DFT results

We ran MS1 on ScMnSe3 (space group Pnma) and found that its density of electronic states g(E) within roughly 0.4 eV on either side of the Fermi level is 0.227 states/eV per atom, its near-E_F spin polarization is 93.74 % and its maximum local spin moment is 3.911 Bohr magnetons.
When In3AuAl2Sb6 (space group Pmm2) is calculated with DFT-r2SCAN, the density of electronic states g(E) within roughly 0.4 eV on either side of the Fermi level is 0.343 states/eV per atom.
When MoTlOF2 (space group Imma) (C2/m ordering) is calculated with DFT-r2SCAN, the density of electronic states g(E) within roughly 0.4 eV on either side of the Fermi level is 0.482 states/eV per atom.
When CaZn7O12 (space group Im-3) is calculated with DFT-r2SCAN, the density of electronic states g(E) within roughly 0.4 eV on either side of the Fermi level is 0.706 states/eV per atom.
When MoIr (space group Pnma) ([001] axis strained uniaxially by -1%) is calculated with DFT-r2SCAN, the density of electronic states g(E) within roughly 0.4 eV on either side of the Fermi level is 0.746 states/eV per atom, the strain energy per atom is 2.249 meV/atom and the uniaxial stress (tension positive) is -4.446 GPa.
We ran DFT-PBEsol on Ir5Al6 (space group Immm) and found that its density of electronic states g(E) within roughly 0.4 eV on either side of the Fermi level is 0.260 states/eV per atom, its Voigt–Reuss–Hill shear modulus is 110.7 GPa, its E_Hill is 282.9 GPa, its VRH Poisson's ratio is 0.277, its polycrystalline longitudinal sound velocity is 5.487 km/s and its polycrystalline shear wave velocity is 3.045 km/s.
When HfPd6Ge6 (space group P6/mmm) is calculated with MS0, the density of electronic states g(E) within roughly 0.4 eV on either side of the Fermi level is 0.478 states/eV per atom.
We ran DFT-PBEsol on ZrTiVN3 (space group P-3m1) (P-3m1 order with 33% unlike pairs) and found that its density of electronic states g(E) within roughly 0.4 eV on either side of the Fermi level is 0.529 states/eV per atom and its ΔE vs. P3m1 order is -2.986 meV/atom.
When Mn4Rh4CuIr3Si4 (space group P-43m) is calculated with SCAN+rVV10, the density of electronic states g(E) within roughly 0.4 eV on either side of the Fermi level is 0.306 states/eV per atom, the near-E_F spin polarization is 41.74 % and the maximum local spin moment is 3.799 Bohr magnetons.
We ran r²SCAN+rVV10 on TiSn3S2Se4Te2 (space group P3m1) (in the TiMo3S2Se4Te2 lattice) and found that its density of electronic states g(E) within roughly 0.4 eV on either side of the Fermi level is 0.580 states/eV per atom.
When Ti7W6 (space group R-3m) is calculated with DFT-PBEsol, the density of electronic states g(E) within roughly 0.4 eV on either side of the Fermi level is 1.117 states/eV per atom.
When RhNiCu2Al4 (space group Amm2) is calculated with MN12-SX, the density of electronic states g(E) within roughly 0.4 eV on either side of the Fermi level is 0.228 states/eV per atom.
We ran DFT-r2SCAN on PtCu (space group Pmmn) and found that its density of electronic states g(E) within roughly 0.4 eV on either side of the Fermi level is 0.557 states/eV per atom.
We ran r²SCAN+rVV10 on VHf3S4Te4 (space group P3m1) and found that its density of electronic states g(E) within roughly 0.4 eV on either side of the Fermi level is 0.323 states/eV per atom, its near-E_F spin polarization is 38.78 % and its maximum local spin moment is 1.633 Bohr magnetons.
We ran DFT-PBEsol on InSnBi (space group Pnma) ((010) plane strained biaxially by +1%) and found that its density of electronic states g(E) within roughly 0.4 eV on either side of the Fermi level is 0.499 states/eV per atom.
We ran N12 on C12H8Br2AuN4 (space group P-1) (remark: doubtful: a missing or small moment may come from starting with too little spin, or none) and found that its density of electronic states g(E) within roughly 0.4 eV on either side of the Fermi level is 0.104 states/eV per atom.
We ran DFT-r2SCAN on Y2CoGa8 (space group P4/mmm) and found that its density of electronic states g(E) within roughly 0.4 eV on either side of the Fermi level is 0.324 states/eV per atom.
When Cr3NbHf2N6 (space group P3m1) (10 GPa) is calculated with DFT (LDA), the density of electronic states g(E) within roughly 0.4 eV on either side of the Fermi level is 0.513 states/eV per atom, the near-E_F spin polarization is 22.96 % and the maximum local spin moment is 1.734 Bohr magnetons.
When HfZrCu2Ga2 (space group P-6m2) ([0001] axis strained by +1%, remaining dimensions unchanged) is calculated with DFT-HSE06, the density of electronic states g(E) within roughly 0.4 eV on either side of the Fermi level is 0.512 states/eV per atom, the strain energy per atom is 0.604 meV/atom and the uniaxial stress (tension positive) is 1.594 GPa.
When Sc3Hf2TaIr6 (space group Cmmm) is calculated with r²SCAN+rVV10, the density of electronic states g(E) within roughly 0.4 eV on either side of the Fermi level is 0.590 states/eV per atom.
We ran HISS on ZrB12 (space group Fm-3m) and found that its density of electronic states g(E) within roughly 0.4 eV on either side of the Fermi level is 0.081 states/eV per atom.
When Ti6C3N2 (space group C2/m) ((010) plane strained biaxially by -3%) is calculated with optPBE-vdW, the density of electronic states g(E) within roughly 0.4 eV on either side of the Fermi level is 0.356 states/eV per atom, the strain energy per atom is 30.90 meV/atom and the avg. in-plane stress (+ = tension) is -15.55 GPa.
When MgTl2HfTe4 (space group P42/mcm) is calculated with vdW-DF2, the density of electronic states g(E) within roughly 0.4 eV on either side of the Fermi level is 0.427 states/eV per atom and the ΔE vs. I-42m order is 109.4 meV/atom.
When Sr2Ba2SiGe (space group Imma) is calculated with DFT-PBEsol, the density of electronic states g(E) within roughly 0.4 eV on either side of the Fermi level is 0.481 states/eV per atom.